Computed values

Al2AuY3 (space group No. 123) | r²SCAN | ħω_p 3.46 eV | RMS Fermi velocity 4.31 ×10⁵ m/s | ρ·λ 19.6 ×10⁻¹⁶ Ω m² | smallest principal plasma frequency 3.35 eV | maximum plasma frequency 3.65 eV | resistivity scaling figure of merit ρλ for the best axis 15.9 ×10⁻¹⁶ Ω m²
GdSn2 (space group Cmcm) | r²SCAN | zz component of the Gd electric-field-gradient tensor in its principal axis system -1.80 ×10²¹ V/m² | gadolinium electric field gradient (EFG) asymmetry parameter 0.21 | magnitude of the Gd quadrupole coupling constant 55.2 MHz | frequency of the uppermost Gd NQR line 27.8 MHz
AlAuMgSc (space group No. 216), Mössbauer hyperfine parameters of 197Au | r²SCAN | Mössbauer quadrupole splitting of gold 0.00 mm/s
Cu3F12RuTl2 (space group No. 12) | r²SCAN | VB effective density of states at 300 K 1.2e+21 cm^-3 | VB1–VB2 splitting in the spin channel of the VBM 0.70 eV | splitting between the highest spin-up and highest spin-down valence states 0.49 eV
MgZr4S8 (space group C2/m) | r²SCAN (remark: metallic, and in good metals electrons carry most of the heat) | K/G 1.64 | longitudinal wave velocity 5.04 km s⁻¹ | sound velocity v_T (shear mode) 2.92 km s⁻¹ | average sound speed v_avg 3.24 km s⁻¹ | θ_D 345 K | κ_L,min 0.77 W m⁻¹ K⁻¹
AgRbSe3Zr (space group No. 11) | r2SCAN+rVV10 | average volume of rubidium atoms by Bader partitioning 27.6 Å³ | average volume of silver atoms by Bader partitioning 19.6 Å³ | average volume of zirconium atoms by Bader partitioning 13.5 Å³ | average volume of selenium atoms by Bader partitioning 33.4 Å³
AsFeTe (space group No. 14) | r²SCAN | bulk elastic modulus 118 GPa
Al3La3Zn8 (space group No. 71) | r²SCAN | bulk elastic modulus 73 GPa
Au4Ba2GaSn3 (space group No. 115) | r²SCAN | Ba 5d contribution to N(E_F) in states per eV per Ba atom 0.52 | Au 5d contribution to N(E_F) in states per eV per Au atom 0.11 | Ga 4s contribution to N(E_F) in states per eV per Ga atom 0.12 | Ga 4p contribution to N(E_F) in states per eV per Ga atom 0.52 | Sn 5s contribution to N(E_F) in states per eV per Sn atom 0.046 | Sn 5p contribution to N(E_F) in states per eV per Sn atom 0.56
Au3InLa (space group No. 63) | r²SCAN | La 5d orbital occupancy per atom 2.1 | occupied La 5d band center relative to the Fermi level -2.84 eV | La 4f orbital occupancy per atom 0.2 | occupied La 4f band center relative to the Fermi level -2.40 eV | Au 5d orbital occupancy per atom 9.6 | occupied Au 5d band center relative to the Fermi level -4.80 eV
K3LiO6Pd2 (space group No. 12) | r²SCAN | zz component of the Li electric-field-gradient tensor in its principal axis system 0.14 ×10²¹ V/m² | lithium electric field gradient (EFG) asymmetry parameter 0.12 | magnitude of the Li quadrupole coupling constant 0.136 MHz | frequency of the uppermost Li NQR line 0.068 MHz
Fr2Hf(BO3)2 (space group R-3m) | r²SCAN | avg. Bader charge (Fr) 0.87 e | avg. Bader charge (Hf) 2.80 e | avg. Bader charge (B) 2.41 e | avg. Bader charge (O) -1.56 e
GaBO3 (space group Pnma) | r²SCAN | electron effective mass along the b axis 0.44 m0 | electron mass parallel to the c-axis 0.50 m0 | effective electron mass in the a direction 0.69 m0
AcNp3O12Tl4 (space group No. 12) | r2SCAN+U | average volume of thallium atoms by Bader partitioning 26.4 Å³ | average volume of actinium atoms by Bader partitioning 20.6 Å³ | average volume of neptunium atoms by Bader partitioning 14.4 Å³ | average volume of oxygen atoms by Bader partitioning 14.3 Å³
Ba3Mn2WO9 (space group P-3m1) | r2SCAN+U | formation energy from the elements -2.70 eV atom⁻¹
Ge2MnPd7 (space group No. 139) | r²SCAN | largest sphere-integrated spin magnetic moment 4.27 μ_B